DFT results

Task: estimate the PBEsol on HSE06 geometries result for V_O–Ca_Zr in monoclinic zirconium dioxide (charge +1, spin 1/2, on the O site with 3 Zr at a mean 2.09 Å, about C1 symmetry, nucleus: Zr with 7 O at 2.05 to 2.25 Å, 2.25 Å from the atom with the most spin) (remark: this charge is never the stable one; the isotropic part lacks core polarization).
Answer: ⁹¹Zr anisotropic hyperfine coupling constant b (A∥ = a + 2b) 0.32 MHz

Task: estimate the PBEsol on HSE06 geometries result for a Co_Hf center in ordered Hf₀.₅Zr₀.₅O₂ (space group Pc) (polar orthorhombic phase, Hf and Zr in alternate (001) planes, charge +1, spin 1, about C1 symmetry, nucleus: Zr with 7 O at 2.08 to 2.29 Å, 3.63 Å from the atom with the most spin) (remark: hardly checked against measurements for such a metal; a lower, rearranged state exists; the ground state is unsure; another electronic state than HSE06's; the isotropic part lacks core polarization).
Answer: ⁹¹Zr anisotropic hyperfine coupling constant b (A∥ = a + 2b) -1.01 MHz